1. freestanding HfO2 membrane with (001) faces and 6 cation layers, derived from the polar oIII polymorph (Pca2_1), polar axis along c, 1 H2O adsorbed on each surface and 1 H⁺ transferred from the positive to the negative surface per 26 Å² cell: HSE06 on r2SCAN+rVV10 geometries (remark: not checked against measurements; rough, as the bare film leaves this phase) ΔE_ads per cell for H2O on the clean film (negative for exothermic adsorption) -2.120 eV
2. unsupported 8-cation-layer ZrO2 (100) slab cleaved from the tetragonal P42/nmc phase, hkl in the 3.6 × 3.6 × 5.2 Å cell setting, 1 NH3/37 Å² adsorbed on each face: r2SCAN+rVV10 (remark: not checked against measurements; it may have no barrier to the lower form; rough, as the bare film leaves this phase; only metastable) binding energy per adsorbed NH3 relative to the pristine film (negative for favorable binding) -0.783 eV
3. freestanding Hf0.5Zr0.5O2 membrane with (001) faces and 12 cation layers, derived from the polar oIII polymorph (Pca2_1), polar c axis, layer-by-layer Hf/Zr ordering, OH⁻ and H⁺ adsorbed on the positive and negative faces respectively, each at 1 per 26 Å²: r2SCAN+rVV10 (remark: not checked against measurements; rough, as the bare film leaves this phase) H2O adsorption energy per pair of charges placed on the faces, relative to the clean slab (negative if exothermic) -2.056 eV